DFT results

crystal  space group  system  functional  remark  result
copper dialuminide  I4/mcm  C_i, lowest-energy site, C coordinated by 4 Al  r²SCAN  -  d_min(C-Al) 1.95 Å; distance between the C atom and the closest Al site of the perfect lattice 1.81 Å
borophosphosilicate glass with three B and two P to 14 Si (modelled as Si28B6P4O75)  -  one HF molecule, at one cell's lowest site, centred 2.12 Å from the nearest atom of the undisturbed glass, closest contact H to O 1.47 Å  r²SCAN on r²SCAN+rVV10 geometries  not checked against measurements; the glass is a bond-switching model; for the intact gas, which may also react with the glass  solution energy (relative to the free gas, negative if bound) -0.39 eV
amorphous Si3N4 with 4.3×10¹⁴ cm⁻² NH2 and 4.3×10¹⁴ cm⁻² NH  -  reaction NH2* + ethanedithiol → C2H5S2* + NH3 (ethanedithiol = 1,2-ethanedithiol), simulation cell cross-section 1.16 nm²  r²SCAN+rVV10  not checked against measurements; its edge-sharing tetrahedra may be unusually reactive; one patch of a glass that a learned potential made; the slab has a lower form  reaction energy from the separated reactants to the separated products -0.20 eV
a-In-Ga-O (cation ratio In:Ga = 1:1)  -  O atom (bonded to 3 In and 1 Ga; to 2 In and 1 Ga without the defect; 3.36 Å from the defect) at an O vacancy holding two H (charge +2; as one H on metal and a hydroxyl; the missing O was bonded to 2 In and 1 Ga; nearest metals Ga at 1.9 Å, In at 2.3 Å, In at 2.3 Å, Ga at 3.6 Å and In at 3.7 Å)  r²SCAN  not checked against measurements; a learned potential made the glass; without the cell's charged background, about 0.2 eV higher per unit of positive charge; with the core hole its sign may differ  O 1s binding energy shift in the initial-state approximation, relative to the O mean in the pristine film 0.10 eV; O 1s binding energy shift in the initial-state approximation, relative to the same atom without the defect 0.40 eV
Al/Co-terminated CoAl(110) with one Al atom 2.1 Å below the surface replaced by Zn  -  -  rev-vdW-DF2  run without spin, though it may be magnetic  h_Zn above the clean-surface top atomic plane -2.14 Å; Zn offset from the lattice site 0.02 Å; distance between Zn and the closest Co atom 2.41 Å; distance between Zn and the closest Al atom 2.81 Å; partial charge on Zn from Bader analysis 0.09 e; maximum relaxation distance of any host atom 0.02 Å
isolated neutral He–Kr diatomic system  -  state: lowest found, energy reference: free atoms  scalar-relativistic PBE0  the same calculation in r2SCAN missed its lab check on noble gases' repulsion below 80 eV  interatomic potential at 1.3 Å 10.07 eV; interatomic potential at 1.4 Å 7.336 eV; interatomic potential at 1.5 Å 5.306 eV; interatomic potential at 1.6 Å 3.811 eV; interatomic potential at 1.8 Å 1.927 eV; interatomic potential at 2 Å 0.950 eV
wurtzite-structure AlN with 8.33% of its cation sites occupied by Lu  -  (0001) film, equibiaxial strain +2%, one SQS realization, cell contents Al44Lu4N48  GGA-PBEsol  not checked against measurements  κ⊥ (static, perpendicular to c, fixed strain) 9.06; static dielectric constant along c at fixed strain 11.32
V_O defect in the interface region of a-HfO2 on a-InGaZnO4  -  distance to interface 2 = 6.5 Å, in a-InGaZnO4, nearest neighbors 1 × Ga, 1 × In, 1 × Zn  r²SCAN  one site in one model; the glass itself may hold the carrier; a nearby site is lower; a lower state of another sort isn't counted; a lower structure may be missing; the same calculation in HSE06 missed its lab check  Fermi level above the amorphous InGaZnO4 VBM at which charge states +2 and 0 have equal formation energy 1.20 eV
amorphous phase of In-Ga-Zn-O with 4:2:3 cation stoichiometry  -  O atom (bonded to 3 In and 1 Ga; 3.00 Å from the defect) at an O vacancy (charge +2; the missing O was bonded to 2 In and 1 Ga; nearest metals In at 2.3 Å, In at 2.3 Å, Ga at 2.4 Å, Zn at 2.6 Å and Zn at 3.4 Å)  HSE06 on r²SCAN geometries  such values missed their lab check; a learned potential made the glass  ¹⁷O NMR quadrupolar coupling parameter C_Q 2.49 MHz
polar orthorhombic (Pca21) HfO2 with La on 3.12% of the cation sites and F on 1.56% of the anion sites  -  zero external stress, single Hf31LaO63F SQS cell, concerted ferroelectric switching by O migration across the cation layers via Pbcm  r²SCAN+rVV10  -  transition-state cell volume normalised by the number of cation sites 32.78 Å^3; calculated Eg (at the transition state) 4.75 eV
cyclic adsorbate cyclo[CCCH2CH2CCCH2CH] on a Ru(0001) slab  -  -  rev-vdW-DF2  -  minimum bond length from adsorbed-species carbon to surface ruthenium 2.01 Å; longest C–C bond in the adsorbed species 1.56 Å
wurtzite Al0.67Sc0.33N(0001) capacitor with short-circuited Mo(110) electrodes  -  8 cation planes thick, ordered alloy with zigzag chains of the rarer cation, bcc Mo strained to fit the film, abrupt single-domain model, with 1 N added for each outermost cation at its top interface, polarized toward the top interface  PBEsol on r²SCAN+rVV10 geometries  not checked against measurements  normal component of the electric field within the film (negative if directed against the polarisation) 5.0 MV/cm
F interstitial in amorphous InGaZnO4  -  site where it relaxes to a fluoride ion in the -1 charge state, F coordinated to Zn (1.96 Å) and Ga (2.00 Å), Fermi level at the CBM, relative to ½F2  r²SCAN  a learned potential made the glass; not checked against measurements; one site in one model  E_f (q = -1) -3.31 eV
W(CO)4⁺ + NH3 dissociation channel of isolated W(CO)4(NH3)⁺  -  -  ωB97M-V//ωB97X-D3(BJ)  not checked against measurements; far from the other functionals  ΔE_diss(0 K) 2.28 eV
isolated neutral Li–B diatomic system  -  collision: head-on, energy: CM frame, electronic state: lowest found  scalar-relativistic LDA  not checked against measurements  closest-approach distance at 1000 eV 0.1209 Å; closest-approach distance at 3000 eV 0.0539 Å
the gas-phase reaction Ru(C6H6) + C6H5OH → RuH(OC6H5)(C6H6)  -  second reactant: a molecular model of a phenolic hydroxyl; surface modeled: an oxidised carbon mask, or a resist  PBE0-D3(BJ)//ωB97X-D3(BJ) (ωB97X-V for some structures)  not checked against measurements  H(products) − H(reactants) at 298 K -165.3 kJ mol⁻¹